Calculated properties

Zn3As2 (space group P42/nmc) | vdW-DF2 | lattice constant a 8.778 Å | lattice constant c 12.624 Å [measured: a = 8.316, c = 11.76 Å (Zn3P2 type)]
spinel CuRh2S4 | DFT (LDA) | lattice constant a 9.639 Å [measured: a = 9.79 Å (spinel)]
MoI2 (space group Cmce) | optB88-vdW | magnetic moment 0.00 μB/atom
chalcopyrite ZnGeAs2 | DFT-HSE06 | Debye temperature 335 K [measured: Debye temperature = 263 K (from elastic constants)]